Calculated properties

We ran HISS on the (110) surface of Ca3Zn2Si4 (space group C2/m) (7.7 Å film) and found that its computed E_gap is 0.00 eV.
When Ca3ScNBi2 (space group Immm, #71) is calculated with DFT-r2SCAN, the computed E_gap is 0.00 eV.